Relaxed structures from a DFT study of the aqueous cleavage of the Ti-O bond of Ti(OH)3-OTi(OH)3 (a cluster model of TiO2) by two HF; 3 further explicit waters, its parts already together

They can include metastable forms and fragments. Learned potentials proposed many of the starting structures.

An intermediate (2 F, 14 H, 10 O and 2 Ti atoms, singlet), relaxed in B3LYP-D4 in a continuum of water:
28
pbc="F F F"
O 2.402 -0.102 1.276
Ti 1.074 -1.399 1.039
O 2.112 -2.884 0.604
O 0.781 -1.878 2.796
O -0.299 -0.036 0.912
Ti -1.554 0.756 -0.008
O -0.71 0.628 -1.699
O -3.146 1.862 -1.298
O 2.019 2.3 0.049
F -2.637 1.517 1.305
F -2.613 -0.789 -0.208
O -0.593 2.688 0.084
O 1.172 -1.111 -1.178
O -0.675 -2.651 0.416
H 3.331 -0.384 1.282
H 2.263 -3.158 -0.313
H 0.47 -2.767 3.027
H -0.814 1.251 -2.432
H -4.017 1.947 -0.879
H 2.323 2.193 -0.865
H 2.184 1.42 0.479
H 0.409 2.589 0.059
H -3.316 1.495 -2.18
H -0.801 3.193 0.886
H 0.544 -0.404 -1.507
H 2.055 -0.863 -1.489
H -1.454 -2.121 0.136
H -0.509 -3.291 -0.293

An intermediate (2 F, 14 H, 10 O and 2 Ti atoms, singlet), relaxed in B3LYP-D4 in a continuum of water:
28
pbc="F F F"
O 1.458 -0.413 -2.155
Ti 0.03 1.198 -1.629
O -0.928 0.787 -3.148
O -1.153 2.417 -0.84
O -0.679 -0.22 -0.492
Ti -0.396 -1.491 0.66
O 0.941 -2.332 -0.374
O -1.893 1.964 1.747
O 1.42 1.442 0.11
F -1.794 -2.668 0.333
F 0.827 -0.53 1.769
O 1.225 2.379 -2.42
O 0.008 -3.038 2.32
O -1.801 -0.66 2.122
H -1.244 2.42 2.304
H -0.507 0.323 -3.889
H 1.489 -3.045 -0.013
H 1.408 -1.195 -1.537
H -1.612 2.15 0.814
H 1.294 0.755 0.809
H 2.369 1.446 -0.091
H -0.176 -3.964 2.097
H 2.39 -0.15 -2.195
H 2.028 2.747 -2.022
H 0.897 -3.033 2.709
H -1.039 3.361 -1.031
H -2.707 -0.99 2.019
H -1.855 0.338 2.022

An intermediate (2 F, 14 H, 10 O and 2 Ti atoms, singlet), relaxed in B3LYP-D4 in a continuum of water:
28
pbc="F F F"
O 1.455 -1.024 2.312
Ti -0.223 -0.729 1.655
O -1.187 -1.708 2.86
O -0.489 1.031 2.279
O 0.538 0.012 -0.09
Ti 0.051 1.472 -1.395
O 2.57 1.485 -1.286
O 0.366 2.665 0.384
O -1.611 1.353 -1.274
F 0.334 3.063 -2.328
F 0.434 0.328 -2.854
O -0.395 -2.199 -2.217
O -2.14 -0.414 0.601
O -0.219 -2.521 0.426
H 2.25 -0.529 2.06
H -2.053 -2.133 2.765
H -1.358 1.263 2.643
H -0.079 3.526 0.398
H -2.049 0.25 -0.144
H -2.508 -1.217 0.201
H 2.981 1.661 -2.147
H -0.062 -1.316 -2.494
H 0.029 2.151 1.179
H 0.119 -2.84 -2.73
H 1.479 -0.205 -0.19
H 2.9 2.187 -0.705
H -0.861 -3.208 0.662
H -0.271 -2.403 -0.568

An intermediate (2 F, 14 H, 10 O and 2 Ti atoms, singlet), relaxed in B3LYP-D4 in a continuum of water:
28
pbc="F F F"
O -1.569 1.116 -0.988
Ti -0.858 1.46 1.095
O -2.369 0.201 1.632
O -1.959 2.938 0.958
O 0.139 -0.085 0.765
Ti 1.165 -0.979 -0.388
O -0.046 -2.765 -0.038
O 0.064 -0.713 -1.901
O 2.328 0.483 -0.764
F -2.314 -2.063 0.813
F 2.361 -1.851 0.743
O 0.729 2.454 0.066
O -0.21 1.866 2.753
O 2.255 -2.343 -1.848
H -1.611 1.897 -1.559
H -3.276 0.54 1.595
H -2.511 3.245 0.224
H -0.969 -2.511 0.307
H -0.077 -1.333 -2.631
H 3.207 0.495 -0.357
H -2.357 -0.804 1.264
H 2.31 -2.04 -2.768
H 1.178 3.166 0.549
H -1.026 0.431 -1.476
H 0.334 -3.367 0.62
H 0.485 1.333 3.17
H 1.436 1.81 -0.245
H 3.161 -2.582 -1.592

An intermediate (2 F, 14 H, 10 O and 2 Ti atoms, singlet), relaxed in B3LYP-D4 in a continuum of water:
28
pbc="F F F"
O -0.183 -0.434 -2.063
Ti 0.674 0.662 -0.803
O 0.651 2.288 -1.666
O 2.59 0.242 -1.9
O -0.615 0.793 0.388
Ti -1.563 -0.302 1.642
O -2.854 -0.488 -2.069
O -1.14 -1.866 1.294
O -3.25 0.03 0.444
F 2.247 -0.258 2.406
F -2.764 -0.229 3.069
O 1.371 -1.206 0.145
O 2.114 1.472 0.581
O -0.115 0.235 3.06
H 0.255 -0.633 -2.905
H 1.142 2.465 -2.483
H 2.617 0.518 -2.831
H -0.28 -0.048 3.974
H 0.555 -1.694 0.396
H 0.861 0.022 2.846
H -3.146 -0.187 -0.543
H -4.088 -0.361 0.738
H -3.144 -1.384 -2.3
H 1.796 -1 1.023
H 2.979 1.685 0.197
H 2.283 0.876 1.377
H 2.87 -0.687 -1.891
H -1.859 -0.509 -2.124

The products' complex (2 F, 14 H, 10 O and 2 Ti atoms, singlet), relaxed in B3LYP-D4 in a continuum of water:
28
pbc="F F F"
O -1.064 -0.2 1.496
Ti -1.127 1.567 0.812
O -1.003 1.094 -0.999
O -2.949 1.816 0.946
O -0.656 3.36 0.76
Ti 1.599 -2.011 -0.835
O 0.398 -3.191 -2.62
O 0.897 -0.374 -2.011
O 2.097 -1.063 0.442
F 1.841 -3.752 -0.226
F 3.052 -2.044 -1.999
O -0.409 -2.1 -0.159
O 1.119 1.329 1.07
O -0.963 2.009 3.222
H -1.398 1.672 -1.67
H 0.664 -4.123 -2.668
H -3.342 2.7 0.878
H 0.072 3.77 1.249
H 0.153 0.193 -1.631
H -0.554 -0.443 2.284
H 0.537 -2.847 -3.516
H -0.712 -1.353 0.451
H 0.673 -0.545 -2.939
H -1.095 -2.235 -0.83
H 1.498 0.434 0.837
H 1.65 1.983 0.591
H -0.323 1.44 3.677
H -0.654 2.914 3.389

The reactants' complex (2 F, 14 H, 10 O and 2 Ti atoms, singlet), relaxed in B3LYP-D4 in a continuum of water:
28
pbc="F F F"
O 1.73 -0.251 1.666
Ti 1.481 1.399 0.807
O 3.76 1.312 0.657
O -2.831 1.41 -0.52
O -0.309 1.287 0.818
Ti -1.709 0.213 0.27
O -0.466 -1.503 0.724
O 1.612 1.497 -1.058
O -0.615 0.049 -1.645
F 0.19 -2.526 -1.649
F -1.869 -3.516 -1.806
O -2.879 -1.352 -0.657
O 1.785 2.938 1.775
O -2.566 0.013 1.864
H 2.595 -0.688 1.705
H 4.162 2.063 0.19
H -0.159 -1.997 -0.075
H 4.223 1.265 1.51
H -0.872 -3.101 -1.772
H -0.302 -0.868 -1.828
H 0.371 -1.181 1.159
H -2.516 -2.185 -1.053
H 2.454 1.398 -1.53
H -3.527 -1.013 -1.295
H 0.213 0.593 -1.599
H 1.041 3.448 2.133
H -2.174 -0.365 2.667
H -2.823 1.661 -1.457

The reactants' complex (2 F, 14 H, 10 O and 2 Ti atoms, singlet), relaxed in B3LYP-D4 in a continuum of water:
28
pbc="F F F"
O -0.149 1.998 2.084
Ti 1.329 0.598 1.748
O -1.028 -0.809 -2.953
O 2.609 1.361 2.434
O 1.251 0.85 -0.134
Ti 0.392 0.064 -1.474
O -1.279 -0.522 -0.261
O -0.898 1.774 -1.67
O 1.096 -1.655 -1.143
F -1.05 -2.098 1.728
F -2.086 1.837 0.568
O 1.346 0.619 -2.946
O 2.162 -1.285 1.216
O 0.283 -0.604 3.031
H 0.128 2.924 2.159
H -0.659 -1.282 -3.716
H -0.981 1.965 1.469
H -1.728 0.262 0.146
H -1.517 1.761 -2.417
H 0.678 -2.463 -1.477
H -1.702 -1.394 -2.569
H -0.346 -1.308 2.493
H 1.095 0.46 -3.869
H -0.252 -0.176 3.718
H 1.789 -1.611 0.339
H 2.111 -2.018 1.849
H -1.441 1.941 -0.838
H -1.152 -1.19 0.485
